{"compound": "CaF2-type Ga2Pt", "method": "RPBE", "remark": "not checked against measurements", "total EPC strength λ": 0.754, "transport electron-phonon coupling constant λtr": 0.728, "Allen-Dynes logarithmic average phonon frequency [meV]": 8.43}
{"compound": "GaN", "system": "iron-vacancy pair (Fe_{Ga}–V_{Ga}), charge -3, spin 5/2, about C1 symmetry, nucleus: N with 1 Fe at 1.83 Å and 2 Ga at 1.85 to 1.86 Å, 1.83 Å from the atom with the most spin", "method": "PBEsol on HSE06 geometries", "a_iso(¹⁴N) [MHz]": 5.83, "b(¹⁴N) in A∥ = a + 2b [MHz]": 1.39, "¹⁴N nuclear quadrupole coupling constant [MHz]": 1.15, "local spin population from Voronoi analysis [electrons]": 0.399}
{"compound": "a-HfO2 with a surface OH coverage of 6.7 per nm²", "system": "HfCl4 adsorbed on a full inhibitor layer of ethanethiol (bound by EtSH + OH* → C2H5S* + H2O; 3.3 per nm²), less one molecule per cell,, 1.19 nm² periodic slab model", "method": "r²SCAN+rVV10", "remark": "not checked against measurements; includes a rearrangement of the surface; one patch of a glass that a learned potential made", "adsorption energy of the intact molecule, negative when bound [eV]": -2.08}
{"compound": "Cl adatom on clean AlN(10-10)", "system": "coverage of 1.08 × 10¹⁴ cm⁻²", "method": "r²SCAN+rVV10", "distortion energy of the surface on adsorption [eV]": 0.87, "adsorbate-surface interaction energy E_int at the adsorbed geometry [eV]": -4.14, "nonlocal vdW term of the adsorption energy [eV]": -0.11, "adsorption-induced change in zero-point energy [eV]": 0.03, "largest harmonic wavenumber of the adsorbed species [cm^-1]": 534}
{"compound": "bare Mo(110) surface", "system": "reaction Mo(MeCp)(CO)2(NO) → O* + C8H7MoNO2* (Mo(MeCp)(CO)2(NO) = dicarbonyl(methylcyclopentadienyl)(nitrosyl)molybdenum) at a full inhibitor layer of (dimethylamino)trimethylsilane (bound by SiMe3(NMe2) → SiC5H14N* + ½ H2; 2.0 per nm²), less one molecule per cell,, 1.54 nm² supercell, gas pressure 10 Pa", "method": "transition-state theory on rev-vdW-DF2//r²SCAN+rVV10", "remark": "not checked against measurements; an unconfirmed saddle; with estimated vibrations", "log10 of the rate constant from the adsorbed state in s⁻¹ at 250 °C": 12.2}
{"compound": "the gas-phase dissociative electron attachment e⁻ + MnBr(CO)4 → Mn(CO)4 + Br⁻", "method": "B2GP-PLYP-D3(BJ)//ωB97X-D3(BJ)", "remark": "not checked against measurements; a ground state's spin is unsure; spin-contaminated", "0 K thermochemical threshold energy [eV]": 0.25}
{"compound": "amorphous SiO2 with 4.1 OH per nm², carrying the product of Ru(chd)(CO)3 → Ru(chd)(CO)2* + CO", "system": "reaction Ru(chd)(CO)2* + H2 → Ru(chd)(CO)2(H2) (which leaves the surface), 1.45 nm² periodic slab model", "method": "HSE06-D3(BJ)//r²SCAN+rVV10", "remark": "not checked against measurements; a higher saddle may lie on the way; one patch of a glass that a learned potential made; the precursor's own reaction is doubtful; the slab has a lower form", "ΔE‡ (from the adsorbed state) [eV]": 0.21, "apparent activation energy relative to the separated reactants [eV]": 0.18, "highest barrier measured from an on-path minimum [eV]": 0.25}
{"compound": "bare Ru(0001) surface", "system": "TiCl4 adsorbed on a full inhibitor layer of aniline (bound by aniline → C6H6N* + ½ H2; 1.9 per nm²), 1.57 nm² supercell, gas pressure 10 Pa", "method": "transition-state theory on r²SCAN+rVV10", "remark": "not checked against measurements; with estimated vibrations", "log10 of the equilibrium fractional coverage of the molecular (non-dissociated) precursor state at 250 °C, ignoring its reactions": 0.0}
{"compound": "tetragonal (P42/nmc) phase of Hf0.5Zr0.5O2 doped with Ni on 9.38% of cation sites, with 4.69% of the O sites vacant for charge compensation", "system": "zero external stress, random alloy modelled by one Zr15Hf14Ni3O61 SQS", "method": "r²SCAN+rVV10", "remark": "the tetragonal cell is distorted, and is tetragonal only on average", "ECN(O)": 3.5, "mean bond length at O sites [Å]": 2.138}
{"compound": "non-crystalline In–Ga–Zn oxide with [In]:[Ga]:[Zn] = 1:3:2", "system": "O atom (bonded to 1 In, 2 Ga and 1 Zn; 3.11 Å from the defect) at interstitial H (charge -1; as a hydroxyl; nearest metals Ga at 2.3 Å, Zn at 2.6 Å, Ga at 2.7 Å, Zn at 2.9 Å and Zn at 3.3 Å)", "method": "HSE06 on r²SCAN geometries", "remark": "such values missed their lab check; a learned potential made the glass; metals trap two of the electrons, and in HSE06 such forms are almost never as stable as charge +1", "¹⁷O C_Q [MHz]": 2.79}
{"compound": "single helium atom on a pristine suspended graphene membrane", "method": "RPBE-D3(0) on r²SCAN+rVV10 geometries", "remark": "r2SCAN+rVV10 missed its lab check on the few such cases measured", "energy of physisorption (negative if energetically favourable) [eV]": -0.028}
{"compound": "a-InGaZnO4 cooled at a rate of 3 × 10¹² K/s", "system": "Zn atom (bonded to 4 O; 3.95 Å from the defect) at an O vacancy (charge 0; the missing O was bonded to 2 Ga and 1 Zn; nearest metals Zn at 1.4 Å, Ga at 1.6 Å, Ga at 2.6 Å, Ga at 3.2 Å and Zn at 3.5 Å)", "method": "DFT-r2SCAN", "remark": "not checked against measurements; a learned potential made the glass; with the core hole its sign may differ", "initial-state contribution to the Zn 1s binding energy shift from the average over Zn atoms in the defect-free film [eV]": 0.06, "Zn 1s binding energy shift in the initial-state approximation, relative to the same atom without the defect [eV]": -0.25}
{"compound": "SiF3CH3 adsorbed on Ni-terminated δ-Ni2Si(100) (axes b < a < c)", "method": "r²SCAN+rVV10//rev-vdW-DF2", "remark": "the same calculation in rev-vdW-DF2 missed its lab check", "ΔE_ads (negative for stable adsorption) [eV]": -0.61, "formation energy referenced to gas-phase CH4, SiH4, HF and H2 [eV]": -4.73}
{"compound": "H2O2-induced oxidation in water of the Ge–Si linkage in a Ge(SiH3)(OH)2–SiH3 cluster representing SiGe", "system": "1 further explicit water, etchant at 1 mol/L, multistep oxidation", "method": "PBE0-D3(BJ)/SMD//B3LYP-D4", "remark": "this method missed its lab check; ωB97M-V's barriers for Ge and SiGe are far above those from measured etch rates", "overall free-energy barrier ΔG‡ (25 °C, largest climb from the reactants or any earlier minimum) [kJ/mol]": 100.9, "log10 k (Eyring, per bond, k in s⁻¹, 25 °C, 1 M etchant)": -4.9}
{"compound": "hydrolytic cleavage of the germanium–silicon bond of the SiGe model compound GeH(SiH3)(OH)-SiH3 by H2O in an aqueous medium", "system": "in neat water with 3 additional explicit waters, direct route without adduct formation", "method": "LC-ωPBE-D3(BJ)/SMD//B3LYP-D4", "remark": "this method missed its lab check", "free energy of the pre-reaction complex with respect to the isolated reactants at 25 °C [kJ/mol]": 12.3, "Gibbs free energy of the transition state (Ge–O formation, Ge–Si cleavage and H transfer) relative to the separated reactants at 25 °C [kJ/mol]": 176.7, "ΔGPC relative to isolated reactants (T = 25 °C) [kJ/mol]": -0.2}
{"compound": "polar orthorhombic (Pca21) Hf0.5Zr0.5O2 with Ga on 12.5% of the cation sites and compensating vacancies on 3.12% of the O sites", "system": "(001) film at -2% biaxial strain, one quasi-random Hf14Zr14Ga4O62 cell, single domain, axis 1 the long one and 3 along the polarization as counted from fluorite", "method": "DFT-r2SCAN", "remark": "not checked against measurements", "elastic constant C44 [GPa]": 75, "elastic constant C55 [GPa]": 63, "elastic constant C66 [GPa]": 94}
{"compound": "reactant complex of the gas-phase abstraction WH2Cp2 + CH3 → WHCp2 + CH4", "system": "multiplicity = 2", "method": "PBE0-D3(BJ)//ωB97X-D3(BJ)", "remark": "not checked against measurements; strong spin-orbit coupling is left out", "relative enthalpy at 298 K (vs. separated reactants) [kJ/mol]": -6.5}
{"compound": "unsupported 2-cation-layer (111) slab cleaved from ferroelectric o-Hf0.5Zr0.5O2 (Pca21)", "system": "polarization along the c axis, alternating Hf/Zr layers, coverage of 4 H2O per 45 Å² on each surface", "method": "one-shot HSE06 on r²SCAN+rVV10 orbitals and geometries", "remark": "not checked against measurements; includes the effect of the field from its faces' net charge", "surface excess energy per unit area relative to the parent crystal and gaseous H2O at 0 K, averaged over both sides [J/m^2]": -0.182, "energy above the monoclinic bulk (space group P21/c), with H2O referenced to the free molecule at 0 K [meV per cation]": -63.1}
{"compound": "TiN (100), bare", "system": "inhibitor layer of butanoic acid (bound by nPrCOOH → C4H7O2* + ½ H2), 1.78 nm² periodic slab model", "method": "rev-vdW-DF2//r²SCAN+rVV10", "remark": "r2SCAN+rVV10 missed its lab check on layers' densities and losses; its electronic state is in doubt", "reaction energy per added molecule from 3.9 to 4.5 per nm² [eV]": -2.27, "reaction energy per added molecule from 4.5 to 5 per nm² [eV]": -2.31, "reaction energy per added molecule from 5 to 5.6 per nm² [eV]": -1.82, "reaction energy per added molecule from 5.6 to 6.2 per nm² [eV]": 0.92}
{"compound": "bare Rh(111)", "system": "C atom (bonded to 3 H and Al) of intact adsorbed AlMe2(OiPr), coverage 1.01 per nm²", "method": "r²SCAN ΔSCF on r²SCAN+rVV10 geometries", "remark": "not checked against measurements; partly dissociated, with a bond stretched by over 18%; at best metastable, as a reacted form is lower", "C 1s binding energy shift relative to C bonded to 3 H and Al in gas-phase dimethylaluminum isopropoxide, after adding the work function of the adsorbate-free surface [eV]": -1.21, "initial-state part of the C 1s shift (relative to C bonded to 3 H and Al in gaseous AlMe2(OiPr), after adding the adsorbate-free surface's work function) [eV]": 0.73, "final-state (screening) part of the C 1s shift (relative to C bonded to 3 H and Al in gaseous AlMe2(OiPr), after adding the adsorbate-free surface's work function) [eV]": -1.94}
{"compound": "CuAu-ordered GaAlAs2", "space_group": "P-4m2", "system": "C on Ga's site, an ordered alloy, in the growth that favours it most, with chemical potentials relative to the elements of 0 eV for C and -0.9 eV for Ga", "method": "r²SCAN with HSE06 band edges", "remark": "not checked against measurements", "formation energy E_f of the defect with charge +1 for a Fermi level at the top of the valence band [eV]": 3.20, "formation energy E_f of the defect with charge 0 for a Fermi level at the top of the valence band [eV]": 4.33, "formation energy E_f of the defect with charge -1 for a Fermi level at the top of the valence band [eV]": 5.86, "formation energy E_f of the defect with charge -2 for a Fermi level at the top of the valence band [eV]": 8.03, "formation energy E_f of the defect with charge -3 for a Fermi level at the top of the valence band [eV]": 10.33, "midgap formation energy [eV]": 4.12}
{"compound": "MoOCl4 adsorbed on the Si-terminated (10-11) surface of hexagonal MoSi2", "method": "optB88-vdW//rev-vdW-DF2", "remark": "the same calculation in rev-vdW-DF2 missed its lab check on binding energies", "Gibbs free energy change on adsorption (harmonic) at 200 °C and 10 Pa [eV]": -1.83, "Gibbs free energy change on adsorption (harmonic) at 300 °C and 10 Pa [eV]": -1.54, "Gibbs free energy change on adsorption (harmonic) at 400 °C and 10 Pa [eV]": -1.25}
{"compound": "hydroxylated monoclinic ZrO2(-111) facet bearing 4.5 bridging OH groups per square nanometer", "system": "MoOF4 adsorbed, 1.33 nm² periodic slab model", "method": "r²SCAN+rVV10", "remark": "includes a rearrangement of the surface", "minimum F(molecule)–Zr(surface) distance [Å]": 2.07, "minimum Mo(molecule)–O(surface) distance [Å]": 1.96, "minimum F(molecule)–H(surface) distance [Å]": 2.15, "largest relative Mo–F bond length change (elongation) in the adsorbed molecule [%]": 20, "total Bader charge of the adsorbed molecule [e]": -0.48}
{"compound": "non-crystalline In–Ga–Zn oxide with [In]:[Ga]:[Zn] = 2:1:1", "system": "O atom (bonded to 1 In, 2 Ga and 1 Zn; 2.80 Å from the defect) at an O vacancy (charge +2; the missing O was bonded to 2 In and 1 Ga; nearest metals In at 2.2 Å, Ga at 2.7 Å, Zn at 2.7 Å, In at 2.7 Å and Zn at 3.0 Å)", "method": "LAK on r²SCAN geometries", "remark": "such values missed their lab check; a learned potential made the glass", "¹⁷O C_Q [MHz]": 2.79}